First-principles data

rev-vdW-DF2//PBE0-D3(BJ) gives the gas-phase reaction SiF(CH3)3 → C2H6 + SiFCH3 (remark: not checked against measurements) a ΔrH(298 K) of 233.2 kJ mol⁻¹.
r2SCAN+rVV10//rev-vdW-DF2 gives the reaction NbBr5(g) + 13/4 SiH2Cl2(g) → NbSi2(s) + 5/4 SiBr4(g) + 13/2 HCl(g) (remark: this method missed its lab check, putting depositions too far uphill) a ZPE-uncorrected reaction energy (electronic energies only) of 3.35 eV, a thermodynamic driving force as ΔG of reaction at 200 °C, each gas at 1 bar of 1.36 eV, a thermodynamic driving force as ΔG of reaction at 300 °C, each gas at 1 bar of 0.98 eV and a thermodynamic driving force as ΔG of reaction at 400 °C, each gas at 1 bar of 0.59 eV.
r2SCAN-D4//ωB97X-D3(BJ) gives the gas-phase dissociative electron attachment e⁻ + AlMe3(py) → AlMe2(py) + CH3⁻ (py: pyridine) (remark: not checked against measurements) a thermodynamic threshold (T = 0 K) of 2.95 eV.
HSE06 ΔSCF on r2SCAN+rVV10 geometries predicts that a C atom (bonded to 3 H and N; one of 8 alike) of intact adsorbed Zr(NMe2)4 on clean α-Al2O3(0001) surface (coverage 0.73 per nm²) (remark: not checked against measurements) has a carbon 1s binding energy minus that of carbon bonded to 3 hydrogen atoms and one nitrogen atom in gaseous Zr(NMe2)4 of -0.20 eV.
r2SCAN meta-GGA gives an O atom (bonded to 2 In and 1 Ga at 1.86 to 2.16 Å) in reduced-density amorphous InGaZnO4 (ρ = 5.53 g cm⁻³) (defect-free, quenched sample 1) (remark: such values missed their lab check; a learned potential made the glass) an electric quadrupole coupling constant C_Q of the O-17 nucleus of 5.27 MHz and an EFG asymmetry parameter η of 0.70.
DFT (PBEsol) predicts that the band of the skeletal bend at N bonded to two C and two Hf (mixed with the rock of CH3 bonded to N; the higher in wavenumber of 2 such; one mode per cell) at the reacting site after the step SiMe3(NMe2) → SiMe3* + NMe2* on bare monoclinic HfO2(-111) (1.3 nm² cell) (remark: not checked against measurements; the product may have lower forms) has an IR intensity per cell with the field normal to the surface of 2.4 km/mol.
ωB97M-V//r2SCAN+rVV10 gives HfCl4 adsorbed at the fluorinated (10-10) face of wurtzite ZnO, 11.9 F per square nanometre (coverage 0.75 per nm², reacted: split into HfCl3 (on F, O and Zn) and Cl (on Zn), 1 Hf-Cl bond opened) (remark: not checked against measurements; the surface is metastable, as it has a lower form; other products may be lower) an energy of reactive adsorption from the gas phase, negative for exothermic adsorption of -3.15 eV.
HSE06 hybrid DFT predicts that near-interface Sn_Ga plus F in an a-Al2O3/a-InGaZnO4 stack (2.5 Å into the amorphous InGaZnO4 from interface 1) (remark: one site in one model; includes a wider rearrangement of the stack; not checked against measurements) has a binding energy of F relative to a free F atom (positive if bound), Fermi level at the VBM of amorphous InGaZnO4 of 1.53 eV, a dissociation energy for release of a free F atom, EF at midgap of a-InGaZnO4 of 2.84 eV and an E_bind of F (isolated-atom reference, positive = stable against loss of the atom), EF at the amorphous InGaZnO4 CBM of 4.15 eV.